Computed values

## ordered Hf0.2Zr0.8S2 (I4/m)
SevenNet-0 (machine-learned potential) results
volume per atom: 20.5 Å^3/atom

## ordered GeS0.5Se0.5 (P2_1/m)
rVV10 results
relative energy vs. Pmn21 ordering: -0.510 meV per atom

## ordered Cd0.25Zn0.75Te (P-43m)
r2SCAN meta-GGA results
computed VBM–CBM gap: 1.54 eV

## Zr3CN2 (Immm)
DFT (PBE) results
density of electronic states g(E) within roughly 0.2 eV on either side of the Fermi level: 0.285 states/eV per atom